Simulation summary

unfunctionalized NiAl(110), ordered monolayer of the carboxylic acid C12H25NO2 (R-COOH → RCOO* + ½ H2, R = 11-aminoundecyl), molecules packed at 3.46 per nm², 2 to a cell
functional: rev-vdW-DF2
remark: this kind of calculation missed its lab check; such changes were mostly too negative
change in work function on coating: -2.29 eV

aqueous cleavage of the Si-Ge bond of Si(OH)-Ge at a corner of a ten-atom cage cut from silicon and capped with H, as on a (111) face, with Si elsewhere (a cluster model of SiGe) by HF2⁻, 3 additional explicit water molecules, 1 M etchant, associative pathway, not the lowest path found
functional: r2SCAN-D4/SMD//B3LYP-D4
remark: this method missed its lab check; ωB97M-V's barriers for Ge and SiGe are far above those from measured etch rates
Gibbs energy barrier at 25 °C (largest rise from the reactants or any minimum reached first): 51.0 kJ/mol

protonolysis reaction IrF6 + CH3C(O)OH → Ir(CH3C(O)O)F5 + HF in the gas phase
functional: transition-state theory with Eckart tunneling on ωB97M-V//ωB97X-D3(BJ)
remark: this method missed its lab check on rates; strong spin-orbit coupling is left out
log10 of the rate constant in cm³ molecule⁻¹ s⁻¹ (100 °C, high-pressure limit): -27.6
log10 of the rate constant in cm³ molecule⁻¹ s⁻¹ (200 °C, high-pressure limit): -24.4
log10 of the rate constant in cm³ molecule⁻¹ s⁻¹ (300 °C, high-pressure limit): -22.3
log10 of the rate constant in cm³ molecule⁻¹ s⁻¹ (400 °C, high-pressure limit): -20.8

β-Si3N4(0001) with 6.0 NH2/nm² and 6.0 NH/nm², band of the bend of NH bonded to two Si (one mode per cell) at the reacting site before the step N-HfCl3* + N2H4 → N-HfCl2(NHNH2)* + HCl (earlier: HfCl4 binds at N-H and loses Cl as HCl), 1.5 nm² surface cell
functional: DFT-PBEsol
remark: not checked against measurements; rough, from few k-points
infrared intensity (per cell, summed over both in-plane directions): 160 km/mol

H-covered Si(111), reaction GeH3SiH3(g) + H* → SiH3* + GeH4(g) (exchange with a surface group; the molecule's Si atom gives one of its own H atoms to the leaving group, and takes the surface's) at a surface Si atom, 1.15 nm² cell
functional: HSE06-D3(BJ)//r2SCAN+rVV10 with a ωB97M-V cluster correction
remark: not checked against measurements
adsorption energy before reaction (negative if bound): -0.30 eV
reaction energy (from the separated reactants to the separated products): -0.22 eV
reaction energy (from the separated reactants to the adsorbed products, before desorption): -0.45 eV
desorption energy of the gaseous product: 0.23 eV

tetragonal (P42/nmc) Hf0.5Zr0.5O2:La,H with La at a cation-site fraction of 6.25% and H at an anion-site fraction of 3.12%, unstressed, disorder represented by a single Hf15Zr15La2O62H2 quasirandom cell
functional: r2SCAN+rVV10
remark: not checked against measurements
Hill bulk modulus: 107 GPa
Hill shear modulus: 45 GPa

near-interface O vacancy in Al2SiO5/GaN(0001), 1.5 Angstrom into the amorphous Al2SiO5 layer from interface 2, the N-face (000-1) GaN/Al2SiO5 interface, site bonded to 2 Al, 1 Si
functional: DFT-HSE06
remark: one site in one model; one charge is only metastable; the defect moves or rebonds away from this site; its rebonding leaves an atom further out short of a bond; a lower structure may be missing; this method missed its lab check; includes rebonding
vertical level above valence band of GaN (charge +1 to +2): 0.63 eV
mass-weighted displacement ΔQ between the charge states (+2/+1): 8.7 amu^½ Å

substitutional Ge at the Rh site of the Σ5 (310)[001] symmetric tilt grain boundary in CsCl-type RhAl, Rh substitutional site, 2.1 Å off the boundary plane, 1 solute/0.84 nm²
functional: DFT-r2SCAN
remark: not checked against measurements
segregation energy from a substitutional site in bulk RhAl (negative if bound): -0.94 eV

TaN(0001) (θ phase), NH-terminated with every next-layer N site filled by NH, reaction N-Ta(NtBu)(NEt2)2* + NH2 → N-Ta(NtBu)(NEt2)(NEtCHMe)* + NH3 (hydrogen abstraction by a radical; following N-H* + Ta(NtBu)(NEt2)3 → N-Ta(NtBu)(NEt2)2* + HNEt2; the grafted Ta is bonded to one N of the surface), 0.89 nm² supercell
functional: transition-state theory on RPBE//r2SCAN+rVV10
remark: not checked against measurements; a structure isn't fully relaxed; its electronic state is in doubt
log10 of the rate of crossing the barrier in s⁻¹ (from the gas at 1 Torr, per free site, 400 °C): 3.5

bixbyite In2O3 (Ia-3), defect pair of substitutional Al on the In site and substitutional Mg on the In site, q = 0, S = 1/2, 6-fold and 6-fold coordinated In sites with mean O–In distances of 2.18 and 2.19 Å, approximate C1 symmetry
functional: DD-PBE0 on HSE06 geometries
remark: a lower, rearranged state exists
net spin on all the Al atoms: -0.01 electrons
net spin on all the In atoms: -0.01 electrons
net spin on all the Mg atoms: 0.00 electrons
net spin on all the O atoms: 1.03 electrons

cubic Pt (Fm-3m), under uniaxial tension along [111], all other stress components relaxed
functional: DFT-r2SCAN
remark: a lower, probably false magnetic state was set aside
transverse strain (along [1-10], at 1% tensile strain): -0.4 %
transverse strain (along [1-10], at 2.5% tensile strain): -0.9 %

volume diffusion of Nb in fcc Rh
functional: DFT-PBEsol
remark: the same calculation in r2SCAN missed its lab check
energy of the substitutional Nb above the most stable state of Nb there: 0.00 eV
energy of the pair of substitutional Nb and a vacancy on Rh sites above the most stable state of Nb there: 1.94 eV

wz-ZnO with Ga and compensating vacancies on 8.33% and 4.17% of the cation lattice sites, respectively, fully relaxed, one Zn42Ga4O48 SQS, lowest unconstrained polarization switching pathway found for 48 f.u.
functional: DFT-PBEsol
remark: not checked against measurements
switching barrier: 44.3 meV per formula unit

the reaction Me-amd* → CH3NC(CH3)NCH2* + H* on Ru(10-15) precovered with 3.0 O per nm², 1.35 nm² cell, Me-amd: N,N'-dimethylacetamidinate
functional: RPBE//rev-vdW-DF2
activation barrier from the adsorbed reactant: 0.58 eV
reverse activation barrier from the separately adsorbed products: 0.01 eV
energy of the transition state less that on the clean surface, both relative to the gas: 0.26 eV

α-cristobalite SiO2(101) with 4.9 NH2 per nm², etch step (*O)2SiF2 + HF(g) → (*O)SiF3 + *OH (HF breaking the Si-O back bond, with a neighbouring group of the surface as the proton's relay; once the site has reacted with 1 HF), 1.63 nm² cell
functional: r2SCAN+rVV10
remark: not checked against measurements; the surface is metastable, as it has a lower form
adsorption energy before reaction (negative if bound): -0.67 eV
reaction energy (from the separated reactants to the product): -0.50 eV

bare TiN(100), C atom (in C2H6N; bonded to 3 H and N; one of 2 alike) of the adsorbed product of the step Zr(NMe2)4 → Zr(NMe2)3* + NMe2*, coverage 0.86 per nm²
functional: r2SCAN ΔSCF on r2SCAN+rVV10 geometries
remark: its lab check passed, but had no case like this; the program warned about the relaxation's electronic state; the product may have lower forms; the hole is probably overscreened in this small cell
core-level C 1s binding energy (from the Fermi level, calibrated to one measured line): 286.17 eV

HfS2 (P-3m1) with As on 5.56% of the S sites (1.7×10²¹ cm⁻³), bulk layered crystal, periodic array of neutral dopants, at the undoped r2SCAN+rVV10 lattice, no spin-orbit coupling
functional: HSE06 on r2SCAN+rVV10 geometries
remark: not checked against measurements; the valence band edge is ill-defined
mean energy of the majority-spin As p level in the valence band (above the valence band edge): -0.54 eV
bottom of the majority-spin As p level in the valence band (above the valence band edge): -0.57 eV
top of the majority-spin As p level in the valence band (above the valence band edge): -0.53 eV
filling of the majority-spin As p level in the valence band: 100 %
share on As of the majority-spin As p level in the valence band: 30 %

cubic Y2O3 (Ia-3), Ti on Y's site, on the Y site with 6 O neighbours at a mean 2.28 Å, net spin 1 μB at charge 0 and 2 μB at charge -1
functional: r2SCAN + one-dimensional multiphonon theory with HSE06 coupling
remark: from an extrapolated curve; other routes probably dominate; such values missed their lab check badly, and real capture can be far faster
direct multiphonon capture cross-section at 300 K (electron capture at charge 0): 1.6e-20 cm²

zinc blende GaAs (F-43m), C in an interstitial position, spin magnetic moments of 1 and 2 μB in charge states +1 and 0, respectively, metastable in charge state +1
functional: DFT-r2SCAN
remark: the spin is unsure; such energies were too low in their lab check
vertical emission energy if radiative (electron capture at charge +1): 0.78 eV
vertical photoionization energy (hole release from charge +1): 0.18 eV

α-Al2O3, defect pair of substitutional Ga on the Al site and an Al vacancy, charge -2, spin 1/2, about C1 symmetry, nucleus: Al with 6 O at 1.83 to 2.00 Å, 2.0 Å from the atom with the most spin
functional: PBEsol on HSE06 geometries
remark: the isotropic part lacks core polarization
isotropic ²⁷Al hyperfine coupling a: -10.9 MHz
axial ²⁷Al hyperfine coupling b (A∥ = a + 2b): 0.50 MHz

single Ti atom on unsupported pristine trigonal-prismatic (1H) monolayer MoS2 at 6% equibiaxial tensile strain
functional: rev-vdW-DF2 on r2SCAN+rVV10 geometries
remark: not checked against measurements; may not be converged; the highest hop lies on one face, not in the crossing
barrier to pass through the sheet from its deepest site: 1.29 eV

W (Im-3m), ordered alloy with Pt on 1 of 16 W sites, neutral W15Pt cell of symmetry Pm-3m, in tension along [100], other stresses relaxed
functional: DFT-r2SCAN
distance between the W-W neighbours that the load stretches most (at 0% tensile strain): 3.199 Å
distance between the W-W neighbours that the load stretches most (at 1% tensile strain): 3.234 Å
distance between the W-W neighbours that the load stretches most (at 2.5% tensile strain): 3.286 Å
distance between the W-W neighbours that the load stretches most (at 5% tensile strain): 3.377 Å
distance between the W-W neighbours that the load stretches most (at 7.5% tensile strain): 3.469 Å
distance between the W-W neighbours that the load stretches most (at 10% tensile strain): 3.569 Å

hexagonal VN (P-6m2), vacancy-mediated Ge diffusion, N sublattice, paired with V_N, rich limits at the elemental references or the onset of spontaneous vacancy formation, other compounds not considered
functional: optB86b-vdW on r2SCAN geometries
remark: the same calculation in r2SCAN missed its lab check; a structure wasn't relaxed in its final electronic state; diffusion in real samples may be far faster
activation energy of diffusion with equilibrium vacancies (V-rich): 4.25 eV
activation energy of diffusion with equilibrium vacancies (N-rich): 6.99 eV

a-In-Ga-O (cation ratio In:Ga = 1:5), Ga atom (neighbours O at 1.82, 1.91, 1.91, 1.95 and 1.96 Å; nearest metal Ga at 2.87 Å), quenched, defect-free, sample ID 5
functional: LAK ΔSCF on r2SCAN geometries
remark: not checked against measurements; a learned potential made the glass
core-level Ga 2p binding-energy shift (relative to its element's mean in the defect-free film): -0.41 eV

hydroxylated hexagonal-phase La2O3 (0001) (OH coverage = 10.0 nm⁻²), reaction O-H* + O-La(OH)2* → (O)2La(OH)* + H2O (condensation; following O-H* + LaCp3 → O-La(C5H5)2* + CpH and then O-La(C5H5)2* + H2O → O-La(C5H5)(OH)* + CpH and then O-La(C5H5)(OH)* + H2O → O-La(OH)2* + CpH; the grafted La is bonded to one O and two OH of the surface), 1.20 nm² supercell
functional: RPBE//r2SCAN+rVV10
remark: not checked against measurements
reaction energy (to the separated products): 0.96 eV
reaction energy (to the separated products, at the best site found): 0.54 eV
reaction energy (to the adsorbed products, before desorption): 0.51 eV
desorption energy of the gaseous product: 0.45 eV

the gas-phase dissociative electron attachment e⁻ + RhCp(NCMe) → RhCp⁻ + MeCN, NCMe: acetonitrile
functional: PBE0-D3(BJ)//ωB97X-D3(BJ)
remark: not checked against measurements
thermochemical threshold energy at 0 K: 0.96 eV

tetragonal ZrSiO4 (I41/amd), defect pair of substitutional N on the O site and substitutional Y on the Zr site, charge 0, spin 1, about Cs symmetry, nucleus: Si with 3 O at 1.58 to 1.60 Å and 1 N at 1.78 Å, 1.78 Å from the atom with the most spin
functional: DFT-HSE06
remark: the isotropic part lacks core polarization
isotropic ²⁹Si hyperfine coupling a: 25.1 MHz
axial ²⁹Si hyperfine coupling b (A∥ = a + 2b): -0.35 MHz

interstitial O near the interface of amorphous Al2O3 on amorphous In3GaZn2O8, 2.7 Å into the amorphous In3GaZn2O8 from interface 1, bonded to 1 In + 1 O + 1 Zn at charge +1, bonded to 2 Ga + 1 In at charge -2
functional: HISS
remark: one site in one model; shallow levels aren't counted; the defect moves or rebonds away from this site; its depth differs with its charge
stable charge with the Fermi level at the VBM of amorphous In3GaZn2O8: 1 e
stable charge with the Fermi level at the CBM of amorphous In3GaZn2O8: -2 e

amorphous phase of In-Ga-Zn-O with 1:4:1 cation stoichiometry, O atom (bonded to 3 Ga; 3.74 Å from the defect) at interstitial H (charge -1; as a hydroxyl; nearest metals Ga at 2.5 Å, In at 2.7 Å, In at 2.8 Å, In at 3.2 Å and Ga at 3.2 Å)
functional: DFT-r2SCAN
remark: not checked against measurements; a learned potential made the glass; metals trap two of the electrons, and in HSE06 such forms are almost never as stable as charge +1; without the cell's charged background, about 0.2 eV higher per unit of positive charge; with the core hole its sign may differ
initial-state O 1s binding-energy shift (relative to its element's mean in the defect-free film): -0.49 eV
initial-state O 1s binding-energy shift (relative to the same atom without the defect): -0.19 eV

the reaction SiH3I* → SiH3* + I* on Si/Ti-terminated C54-TiSi2(131) (axes a < b < c)
functional: r2SCAN+rVV10//rev-vdW-DF2
remark: the same calculation in rev-vdW-DF2 missed its lab check; it probably has a faster way to split; no saddle, as the path falls straight to the products; the top lies below the separated reactants or products
energy of the proposed path's top above the adsorbed reactant: -0.07 eV
energy of the proposed path's top relative to the gas-phase reactant: -1.84 eV

elementary step Si3H8* → SiH3SiHSiH3* + H* on the Co/Si-terminated CoSi(100) surface precovered by 0.6 iPr-dad nm⁻², 1.56 nm² cell, iPr-dad: 1,4-diisopropyl-1,4-diazabutadiene
functional: optB88-vdW//rev-vdW-DF2
remark: the same calculation in rev-vdW-DF2 missed its lab check on clean surfaces' barriers; the clean surface's value is doubtful; the clean surface's cell may differ in width
energy of the transition state less that on the clean surface, both relative to the gas: -0.07 eV

reaction Al(CH3CH(CH2)CH3)2* + ZrF4* → Al(CH3CH(CH2)CH3)2F* + ZrF3* on Al-terminated D023-ZrAl3(110)
functional: RPBE//rev-vdW-DF2
remark: the saddle has no imaginary mode on a rigid slab
activation barrier from the separately adsorbed reactants: 0.84 eV